With r²SCAN on HSE06 geometries, we obtain for a vacant Zn site next to substitutional Sn on the In site in IGZO (InGaZnO4) (No. 10) (Ga and Zn ordered in rows, charge 0, spin 1/2, on the In site with 6 O at a mean 2.19 Å, about C1 symmetry, nucleus: Ga with 5 O at 1.86 to 2.17 Å, 1.89 Å from the atom with the most spin) (remark: this charge is never the stable one) a quadrupole coupling eQVzz/h of ⁶⁹Ga of -13.3 MHz and a net spin on the atom (in its Voronoi cell) of -0.010 electrons.
Calculations on interstitial O next to substitutional Si on the Ga site in monoclinic gallium(III) oxide (charge 0, spin 1/2, on the Ga site with 4 O at a mean 1.84 Å, about C1 symmetry, nucleus: Ga with 6 O at 1.93 to 2.12 Å, 2.6 Å from the atom with the most spin) with DD-PBE0 on HSE06 geometries (remark: this charge is never the stable one) yield a quadrupole coupling eQVzz/h of ⁶⁹Ga of -15.8 MHz and a net spin on the atom (in its Voronoi cell) of -0.004 electrons.
With r²SCAN on HSE06 geometries, we obtain for a nitrogen–gallium divacancy in hexagonal gallium(III) nitride (charge +2, spin 1, about Cs symmetry, nucleus: Ga with 4 N at 1.89 to 1.98 Å, 3.29 Å from the atom with the most spin, mean of 2 alike) a quadrupole coupling eQVzz/h of ⁶⁹Ga of -19.1 MHz and a net spin on the atom (in its Voronoi cell) of -0.002 electrons.